wurtzite Al0.75Sc0.25N with Y on 16.7% of the cation sites, (0001) film at 0% biaxial strain, one quasi-random Al28Sc12Y8N48 cell by DFT (PBEsol) (remark: the same calculation in HSE06 missed its lab check) → theoretical energy band gap (counting any defect levels) 2.88 eV
rutile cell of 16 TiO2 formula units in which 1 Al and 1 P occupy Ti sites, stress-free P1 structure, lowest-energy arrangement identified by DFT (PBEsol) (remark: not checked against measurements; the rutile cell can't hold a distortion that may lower it) → theoretical energy band gap 2.01 eV
charge-compensated wurtzite AlN with 2.08% of the cation sites and 2.08% of the N sites vacant, zero stress, Al47N47 supercell, lowest-energy unconstrained polarization switching path found for 48 formula units by HSE06 on r2SCAN+rVV10 geometries → theoretical energy band gap (at the transition state) 2.55 eV
Sn-doped m-HfO2 (P21/c), 6.25 cat% Sn, epitaxially strained to the (001) plane of the polar phase at +2% biaxial strain, in its own lowest-energy orientation, single Hf30Sn2O64 SQS by HSE06 on r2SCAN+rVV10 geometries (remark: not checked against measurements) → theoretical energy band gap (counting any defect levels) 5.36 eV
polar o-HfO2 with 12.5% of the cations replaced by Ce, zero stress, single Hf28Ce4O64 SQS, homogeneous polarization switching via the tetragonal phase by HSE06 on r2SCAN+rVV10 geometries → theoretical energy band gap (at the transition state) 4.04 eV
defect pyrochlore PbHfO3, stress-free, space group Ima2 by HSE06 on r2SCAN+rVV10 geometries (remark: not checked against measurements; the defect-pyrochlore cell's phonons weren't tested) → theoretical energy band gap 3.17 eV
(Gd,Si):ZrO2, tetragonal P42/nmc, 6.25% Gd plus 3.12% Si cation-site substitution with compensating vacancies on 1.56% of O sites, no applied stress, one SQS realization with cell contents Zr29Gd2SiO63 by hybrid DFT (HSE06) (remark: not checked against measurements; 4f levels left out) → theoretical energy band gap (counting any defect levels) 5.68 eV
Al-doped antipolar orthorhombic Pbca ZrO2 with 6.25% Al on the cation sites and 1.56% charge-compensating O vacancies on the O sites, epitaxially strained to the (111) plane of the polar phase at -1% biaxial strain, in its own lowest-energy orientation, single Zr30Al2O63 SQS by HSE06 on r2SCAN+rVV10 geometries (remark: not checked against measurements) → theoretical energy band gap (counting any defect levels) 5.32 eV
Pca2₁ Hf0.5Zr0.5O2 with 18.8% Dy on cation sites, compensated by vacancies on 4.69% of O sites, no applied stress, one SQS realization with cell contents Hf13Zr13Dy6O61 by DFT (PBEsol) (remark: not checked against measurements; the polar phase is strongly distorted; a more distorted form of the stress-free polar phase is lower; 4f levels left out) → theoretical energy band gap (counting any defect levels) 3.74 eV
antipolar orthorhombic (Pbca) ZrO2 with La on 12.5% of the cation sites and compensating vacancies on 3.12% of the O sites, with the dopants filling adjacent cation planes in turn, normal to the polar phase's c axis, Zr28La4O62 cell at its equilibrium lattice parameters by DFT-LDA (remark: not checked against measurements; the antipolar phase is strongly distorted) → theoretical energy band gap (counting any defect levels) 3.62 eV
NaTaO3 perovskite, (001) film, biaxial ε_∥ = 0%, SG Pnma by DD-PBE0 on r2SCAN+rVV10 geometries (remark: not checked against measurements) → theoretical energy band gap 4.52 eV
Ge-doped m-Hf0.5Zr0.5O2 (space group P21/c), 3.12 cat.% Ge, with uncompensated O vacancies at 3.12% of O sites, no applied stress, one SQS realization with cell contents Zr16Hf15GeO62 by hybrid DFT (HSE06) (remark: not checked against measurements) → theoretical energy band gap (counting any defect levels) 2.86 eV